- Yb7Au3 (P63mc, hexagonal): DFT (r2SCAN) magnetic moment per atom 0.0 μB per atom
- Bi4O5Se (P2/c, monoclinic), compare: mixture: DFT (PBEsol) PBEsol equilibrium volume 17.50 Å³ per atom, energy of formation ΔEf (GGA-PBEsol) -1.110 eV atom⁻¹
- Li4NCl (R-3m, rhombohedral): hybrid DFT (HSE06) theoretical smallest direct gap 3.09 eV, theoretical density 1.72 g/cm3, energy relative to competing phases -8 meV/atom
- KMn2ScS4 (P-3m1): DFT (r2SCAN) magnetisation with non-collinear order allowed 0.00 T, net magnetic moment per magnetic atom with unconstrained spin directions 0.00 Bohr magnetons
- Na5LiSb2 (P-6m2, hexagonal): DD-RSH-CAM with spin-orbit coupling theoretical VBM–CBM gap 1.3 eV
- Cs6Tl2Pb3Sn4 (P1, triclinic): DFT (r2SCAN) theoretical density 4.97 g/cm3, energy relative to competing phases 16 meV/atom, cohesion energy 2.31 eV atom⁻¹
- SrInAlAs2 (P-3m1): hybrid DFT (HSE06) theoretical VBM–CBM gap 0.5 eV
- CrMoCl6 (P-31m): r²SCAN+U+rVV10 magnetic moment per atom 0.0 μB per atom
- MnFeAs2 (P21/m, monoclinic), no spin: DFT (r2SCAN) enthalpy of formation 0.1 eV atom⁻¹
- Mn2BeB2 (Immm, orthorhombic): DFT (r2SCAN) enthalpy of formation -0.4 eV atom⁻¹
- SrFe2Si2O8 (P1, triclinic): r²SCAN+U enthalpy of formation -2.6 eV atom⁻¹
- LaRu3Si2 (P6/mmm, hexagonal): DFT (r2SCAN) enthalpy of formation -0.7 eV atom⁻¹
- CsCl-type LaCd (Pm-3m): DFT (r2SCAN) theoretical density 6.88 g/cm3, cohesion energy 2.87 eV atom⁻¹, DOS(EF) 0.99 per eV per atom
- K4MnMo3O12 (P-1): r²SCAN+U magnetic moment per atom 0.0 μB per atom
- NaNb(BO3)2 (P-31c, trigonal): DFT (r2SCAN) V/N 11 Å³ per atom
- Tl2Ag2SnTe4 (Ibam, orthorhombic): r²SCAN+rVV10 theoretical VBM–CBM gap 0.0 eV